Computed values

We ran r2SCAN on N-substituted Si3Ge (P-4m2, 12.5% of the Ge sublattice, dopant concentration 1.5×10²¹ cm⁻³) (ordered alloy, periodic array of neutral dopants, at the undoped r2SCAN lattice, site symmetry m, no spin-orbit coupling) (remark: not checked against measurements; another form is close in energy, and other methods may prefer it) and found that its energy of the conduction valley at 0.33 of the way from Γ to Z relative to the band edge (undoped host) is 0.189 eV.

We ran RPBE//r²SCAN+rVV10 on the etch step (*Ge)3GeH + HF(g) → (*Ge)2GeHF + *GeH (HF breaking the Ge-Ge back bond) on H-terminated Ge(111) (one H per surface Ge atom) (in-plane cell area of 1.25 nm²) (remark: not checked against measurements) and found that its pre-reaction adsorption energy (negative = favorable) is 0.00 eV and its E(product) − E(separated reactants) is 0.95 eV.

We ran RPBE at r²SCAN's lattice on a native O interstitial (O(i)) in bixbyite In2O3 (C1 geometry, q = 0) and found that its d(O–O) at the defect is 1.504 Å.

When the product complex of the gas-phase reaction Al(CH3CH(CH3)O)(CH3)2 + SiH(NH2)3 → AlH(CH3CH(CH3)O)(CH3) + Si(CH3)(NH2)3 (singlet; second reactant: a molecular model of a hydride on nitride; surface modeled: silicon nitride) is calculated with ωB97X-D3(BJ), the entropy difference ΔS vs. free reactants (298 K, 1 bar) is -208.6 J/(mol K), the Al···N separation in the additional bonding contact between the reactants is 2.02 Å, the Mayer bond order of the extra aluminum–nitrogen bond connecting the two reactant fragments is 0.56 and the Hirshfeld charge of the first reactant fragment is -0.14 e.

We ran r²SCAN+rVV10 on SiH2Cl2 on the Si0.5Ge0.5(100) surface bearing OH on Si and H on Ge of every dimer in the alternate-side configuration (intact molecule, surface coverage 0.82 nm^-2) (remark: one random arrangement of the alloy) and found that its shortest O-H···Cl hydrogen bond length, from surface H to acceptor Cl is 2.34 Å, its largest adsorption-induced change in Si-Cl bond length is 0.041 Å and its largest adsorption-induced change in Si-H bond length is -0.007 Å.

When an O vacancy with added N near the interface of amorphous Al2O3 on amorphous InGaZnO4 (2.0 Å into the amorphous Al2O3 from interface 2) is calculated with r2SCAN (remark: one site in one model; a lower structure may be missing; its depth differs with its charge; not checked against measurements), the passivation reaction energy referenced to N2 molecules, with the Fermi level at mid-gap of amorphous InGaZnO4 (negative = exothermic) is 3.35 eV and the reaction energy of passivation by NH3 with release of 3/2 H2, Fermi level at midgap of amorphous InGaZnO4 (negative = exothermic) is 4.34 eV.

We ran r2SCAN on wurtzite AlN co-doped with Ca (4.17% of cation sites) and Sn (4.17% of cation sites) (fully relaxed Al44Ca2Sn2N48 supercell, one special quasi-random structure) (remark: not checked against measurements) and found that its a-axis lattice parameter is 3.151 Å and its unit-cell parameter c is 5.037 Å.

We ran r²SCAN on r²SCAN+rVV10 geometries on a free-standing (11-20) film of 10 cation layers cut from wurtzite (P63mc) AlN (with 1 HCl taken up on each face per 27 Å² cell) (remark: not checked against measurements) and found that its surface formation energy (mean of both faces, relative to the crystal and free HCl at 0 K) is 0.8 J/m2, its 0 K formation energy E_form relative to wurtzite bulk (P63mc) and HCl(g) is 139.5 meV per cation and its reaction energy per HCl taken up by the bare film (negative if exothermic) is -2.842 eV.

We ran binary-encounter-Bethe (BEB) theory on Hartree-Fock orbitals with an ωB97M-V threshold on gaseous RuH2F (name: fluorodihydridoruthenium) (remark: not checked against measurements; Hartree-Fock's electronic state may differ from DFT's; a species has a lower, rearranged form) and found that its electron collisional ionisation rate coefficient in a Maxwellian plasma with kT_e = 2 eV is 1.8e-16 m³/s, its electron collisional ionisation rate coefficient in a Maxwellian plasma with kT_e = 3 eV is 1.4e-15 m³/s, its electron collisional ionisation rate coefficient in a Maxwellian plasma with kT_e = 5 eV is 9.2e-15 m³/s and its electron collisional ionisation rate coefficient in a Maxwellian plasma with kT_e = 10 eV is 4.8e-14 m³/s.

When the reaction Rh(acac)(CO)2* → Rh(CO)2* + acac* on Rh(111) precovered with 10.2 H per nm² (1.57 nm² cell, acac: acetylacetonate) is calculated with r²SCAN+rVV10//rev-vdW-DF2 (remark: the same calculation in rev-vdW-DF2 missed its lab check on clean surfaces' barriers; the barrier may be too high, as the path starts above the reactants' lowest state; the slab's lower magnetic state isn't used), the activation barrier relative to the adsorbed reactant is 1.39 eV, the transition-state energy relative to the gas-phase reactant is -2.13 eV and the coverage-induced shift of the transition-state energy from its clean-surface value, both relative to the gas phase is 0.86 eV.

We ran r²SCAN+rVV10 on Si2H6 on clean Cu(111) (intact molecule, surface coverage 1.14 nm^-2) (remark: partly dissociated, with a bond stretched by over 18%; at best metastable, as a reacted form is lower in r2SCAN+rVV10) and found that its substrate deformation energy E_def,sub is 0.15 eV, its E_def(adsorbate) is 2.36 eV, its interaction energy of the deformed adsorbate and surface is -4.00 eV and its non-local dispersion part of the adsorption energy is -0.47 eV.

When the Sb–Pt pair (neutral atoms, isolated) (lowest-energy spin-unrestricted solution found) is calculated with scalar-relativistic Hartree-Fock (remark: unlike r2SCAN's), the number of spin-up minus spin-down electrons with the atoms 0.6 Å apart is 3, the number of spin-up minus spin-down electrons with the atoms 1.2 Å apart is 1, the number of spin-up minus spin-down electrons with the atoms 1.4 Å apart is 3, the number of spin-up minus spin-down electrons with the atoms 1.5 Å apart is 3 and the number of spin-up minus spin-down electrons with the atoms 2.2 Å apart is 3.

When the reaction CHCC* → CH* + C2* on Si-terminated CoSi2(111) is calculated with rev-vdW-DF2 (remark: not checked against measurements), the ΔEr (each adsorbed species calculated separately) is 0.94 eV.

We ran rev-vdW-DF2 on the transformation of surface-bound Mo(NH)Br2 into surface-bound Mo(HBr)NBr on the Mo/N-terminated (001) facet of β-phase Mo2N and found that its breaking N-H bond distance at the TS is 3.10 Å, its TS Br···H distance (bond formation) is 1.45 Å, its abs(ν_imag) at the TS, rigid slab is 123 1/cm, its net Bader charge on the adsorbate in the activated complex is -0.50 e and its ZPE correction to the forward barrier is -0.14 eV.

When the gas-phase reaction Ge(NMe2)3(OiPr) → Ge(NMe2)2(OiPr) + NMe2 is calculated with PBE0-D3(BJ) (remark: not checked against measurements), the bond strength as the dissociation enthalpy at T = 298 K is 291.4 kJ/mol and the reaction entropy at 298 K and 1 bar is 210 J/(mol K).

We ran RPBE//rev-vdW-DF2 on the reaction NH3* → NH2* + H* on Ru(0001) precovered with 1.9 chd per nm² (1.59 nm² cell, chd: 1,3-cyclohexadiene) (remark: not checked against measurements) and found that its ΔEr (each adsorbed species calculated separately) is -0.24 eV.

When O-site N (NO) in monoclinic HfO2 (O site, CN = 3 (Hf), d_avg = 2.08 Å, M = 1 μB (q = 0), 0 μB (q = -1), metastable at q = -1) is calculated with DD-r²SCAN (remark: one charge is never the lowest (negative U); such barriers missed their lab check, and real ones can be far lower), the classical electron capture barrier at charge 0 from the configuration coordinate diagram is 1.62 eV and the Marcus barrier height for electron trapping at the defect with charge 0 is 1.45 eV.

When the gas-phase dissociative ionization e⁻ + MgMe(NH2) → Mg(NH2) + CH3⁺ + 2 e⁻ is calculated with CCSD(T)//ωB97X-D3(BJ) (remark: not checked against measurements), the thermochemical onset at 0 K is 12.56 eV.

When one H2 molecule in SiO2 with an amorphous structure (at one supercell's bottleneck, ringed by 9 Si and 9 O atoms and centred 2.25 Å from the nearest atom of the empty host, with a closest H–O contact of 2.18 Å) is calculated with r²SCAN+rVV10 (remark: a learned potential made the glass), the hop length is 5.4 Å, the greatest start-to-end displacement of an atom of the glass matrix in the activated hop is 0.1 Å, the hopping barrier for that one jump from its shallower minimum, using coarser settings is 0.38 eV and the single-hop migration barrier from the deeper site (coarser settings) is 0.42 eV.

We ran r²SCAN-D4//ωB97X-D3(BJ) on the gas-phase electron–CF2I2 collision process yielding the CFI2⁺ fragment ion, a neutral F atom and 2 free electrons and found that its thermochemical onset at 0 K is 12.28 eV.

We ran transition-state theory on HSE06-D3(BJ)//r²SCAN+rVV10 on the reaction O-H* + Hf(NO3)4 → O-Hf(NO3)3* + HNO3 on β-Si3N4(0001) with 6.0 OH and 6.0 NH per nm² (1.50 nm² cell, gas at 10 Pa) (remark: r2SCAN+rVV10 missed its lab check on sticking probabilities; includes a surface proton's move; the slab has a lower form) and found that its Arrhenius activation energy of the surface reaction starting from the adsorbed state at 250 °C is 0.99 eV and its log10 of the first-order rate constant for reaction of the adsorbed species, in s⁻¹, at 250 °C is 2.6.

We ran PBEsol + defect scattering theory on Cl on Si's site in RuSi in Pm-3m (remark: not checked against measurements; may not be converged with the cell's size) and found that its dilute-limit defect resistivity per at.% is 20.8 μΩ cm per at.%.

We ran r2SCAN on a Zn atom (bonded to 4 O; 3.78 Å from the defect) at an O vacancy (charge +2; the missing O was bonded to 2 Ga and 2 Zn; nearest metals Zn at 2.4 Å, Ga at 2.4 Å, Zn at 2.5 Å, Ga at 3.0 Å and Zn at 3.1 Å) in In-Ga-Zn oxide (amorphous, 1:3:6 metal atomic ratio) (remark: not checked against measurements; a learned potential made the glass; without the cell's charged background, about 0.2 eV higher per unit of positive charge; with the core hole its sign may differ) and found that its initial-state Zn 1s core-level binding energy shift relative to the Zn average in the defect-free film is -0.20 eV and its Zn 1s binding energy shift without final-state effects, relative to the same atom in the absence of the defect is -0.13 eV.

We ran BEEF-vdW on rev-vdW-DF2 geometries on an ordered monolayer of the amine C4H11N (R-NH2 → RNH2*, R = butyl) on (0001) face of bare cobalt (molecules packed at 5.44 per nm², 2 to a cell) (remark: this kind of calculation missed its lab check; such changes were mostly too negative) and found that its change in work function after coating (Δφ) is -3.11 eV.